Ga₃BP₃Sb (Amm2), using the Al₃BP₃Sb cell parameters
functional: HSEsol+SOC
calculated direct band gap: 1.339 eV

Pt₅In (P6̄2m), under biaxial strain of +1.6% in the (0001) plane
functional: DFT-r2SCAN
lattice constant a: 4.955 Å
cell parameter along the c axis: 4.562 Å
density ρ: 18.66 g/cc
average distance from each atom to its closest neighbor: 2.807 Å
minimum first-shell distance around Pt: 2.798 Å
longest Pt–neighbour distance in the first coordination sphere: 2.976 Å

Mg₃AgCu₂ (P4/mmm)
functional: PET-OMAD-S (machine-learned potential)
formation enthalpy: -0.1 eV/atom

Sn₂Sb₂Te₄Se (Cm)
functional: DFT-PBEsol
volume: 31 Å3/atom

Ba2AlTaO6 (Fm-3m)
functional: AM05
remark: doubtful
harmonic mean of the directional hole effective masses: 1.199 m_e

CsRbMg2Sb2 (P4mm)
functional: DFT-PBEsol
remark: without LO-TO splitting
highest Γ-point phonon frequency: 255 1/cm

Sr₂MgSb₂ (Cmc2₁)
functional: PET-MAD-S 1.6 (machine-learned potential)
formation enthalpy: -1.1 eV/atom

Mo₆GaSb (Pm3̄)
functional: DFT-PBEsol
lowest optical phonon frequency at Γ (imaginary shown as negative): 126.0 1/cm
electron-phonon coupling constant λ: 0.404
electron mean free path λ (300 K): 6.580 nm

AgCu2Al2 (P3m1)
functional: PET-MAD-S 1.6 (machine-learned potential)
incompressibility: 107 GPa

Ir₃Co₂ (I4/mmm)
functional: optB88-vdW
net magnetization: 0.3 μ_B/atom

Cr3Si-type V₃Pt
functional: PET-OMat-S (machine-learned potential)
remark: without LO-TO splitting
highest Γ-point phonon frequency: 297 1/cm

ScGaN2 (R3m), on the lattice of ScAlN2
functional: DFT-r2SCAN
remark: without LO-TO splitting
highest Γ-point phonon frequency: 739 1/cm

Mg3AlGaSe6 (R3m), +1.5% uniaxial strain along [1-100]
functional: r2SCAN+D3(BJ)
lattice constant a: 4.015 Å
cell parameter along the c axis: 57.79 Å
density ρ: 4.016 g/cc
average distance from each atom to its closest neighbor: 2.507 Å
minimum first-shell distance around Al: 2.608 Å
longest Al–neighbour distance in the first coordination sphere: 2.715 Å

Ca₂AgCd (P4/mmm)
functional: DFT-r2SCAN
phonon resistivity ρ_ph perpendicular to c at T = 300 K: 11.62 μΩ cm
e-ph resistivity at 300 K (I ∥ c): 12.77 μΩ cm
electron-phonon coupling constant λ: 0.367
electron mean free path λ (300 K): 8.855 nm

InScSeTe₂ (R3̄m)
functional: r2SCAN+rVV10
formation enthalpy: -1.0 eV/atom

In₄Al₂AsSb₅ (P3m1), under biaxial strain of -1% in the (0001) plane
functional: DFT-PBEsol
volume: 31 Å3/atom